Simulation summary

When the removal of one surface atom as GeCl(g) on initially clean Ge(100)-p(2×2) with buckled dimers after adsorption of 4.7 Cl atoms per nm² (cell area 1.28 nm²) is calculated with RPBE//r2SCAN+rVV10 (remark: not checked against measurements; an upper bound), the removal energy (at the easiest site found, with any ligands taken from the surface) is 3.39 eV. When gaseous AlCl(OMe)⁺ (singlet, cation of: chloro(methoxo)aluminium) is calculated with ωB97X-D3(BJ), the Al-Cl distance is 1.998 Å, the Al-O distance is 1.586 Å and the Cl-Al-O angle is 180 degrees. We ran transition-state theory on optB88-vdW//r2SCAN+rVV10 on H2 adsorbed on a full inhibitor layer of HCOOH (bound by HCOOH + NH2* → CHO2* + NH3; 4.3 per nm²) on amorphous Si₃N₄ with surface densities of 4.3 NH₂ and 4.3 NH per nm² (supercell area of 1.16 nm²) (remark: r2SCAN+rVV10 missed its lab check on layers' densities and losses; one patch of a glass that a learned potential made; the slab has a lower form) and found that its Arrhenius activation energy of molecular desorption (250 °C) is 0.04 eV, its log10 of the rate constant of molecular desorption in s⁻¹ (150 °C) is 12.6, its log10 of the rate constant of molecular desorption in s⁻¹ (250 °C) is 12.7, its log10 of the rate constant of molecular desorption in s⁻¹ (350 °C) is 12.8 and its log10 of the rate constant of molecular desorption in s⁻¹ (450 °C) is 12.8. When the dissociative attachment process e + TaO₂F → F⁻ + TaO₂ in the gas phase is calculated with PBE0-D3(BJ)//ωB97X-D3(BJ) (remark: not checked against measurements), the thermochemical threshold energy at 0 K is 2.60 eV. We ran PBE0-D3(BJ)/SMD//B3LYP-D4 on the aqueous cleavage of the V-O bond of VO(OH)2-OVO(OH)2 (a cluster model of V2O5) by acid hydrolysis with H3O⁺ (3 further explicit waters, etchant at 1 mol/L, hydrolysis) (remark: this method missed its lab check; the change with temperature is unreliable; probably too high, as the hydronium must stay beside the bond; the metal has fewer neighbors than in many solids, so may react far more easily than its film; the metal may hold too few waters; ωB97M-V's barriers on metals are below measured ones; forms with a further bridge, which can be much lower, were left out) and found that its log10 of the Eyring rate per bond in s⁻¹ (80 °C, 1 mol/L of etchant) is 0.4 and its log10 of the Eyring rate per bond in s⁻¹ (160 °C, 1 mol/L of etchant) is 0.7. We ran HSE06 + Boltzmann transport with a constant mean free path on La₂Rh₂Cd (P4/mbm) (structure optimized with r2SCAN) (remark: not checked against measurements) and found that its transverse orbital magnetoresistance Δρ/ρ (averaged over three axes, with field times mean free path at 100 T nm) is 2.3 %, its transverse orbital magnetoresistance Δρ/ρ (averaged over three axes, with field times mean free path at 1000 T nm) is 45 %, its longitudinal orbital magnetoresistance Δρ/ρ (averaged over three axes, with field times mean free path at 100 T nm) is 0.97 % and its longitudinal orbital magnetoresistance Δρ/ρ (averaged over three axes, with field times mean free path at 1000 T nm) is 20 %. We ran rev-vdW-DF2//r2SCAN+rVV10 on adsorbed BF₃ on hydroxylated bixbyite-type Y₂O₃(111), 3.1 bridging OH/nm² (associative (non-dissociative) adsorption at 0.52 nm⁻²) (remark: not checked against measurements) and found that its adsorption energy (negative if bound) is -2.74 eV. When the (111) CTB in Ir (Fm3̄m) (εzz = +3% (z ∥ plane normal), enthalpy at the corresponding fixed σzz) is calculated with PBEsol on r2SCAN geometries (remark: not checked against measurements), the fault energy is 165 mJ/m².